Within r2SCAN meta-GGA, Tl2PtTe3O12 (space group R-3m) is found to have an E above hull of 0.0 meV atom⁻¹, a crystal binding energy relative to isolated atoms of 3.79 eV/atom, a density of 7.59 g/cm3 and a SOC-corrected formation energy of -0.947 eV/atom.
LaNb7O19 (space group P321) was studied in r2SCAN meta-GGA, where its number of electrons in occupied 2p states per O atom equals 4.8 and its oxygen 2p band centre (filled states only, valence band top at zero) equals -2.54 eV.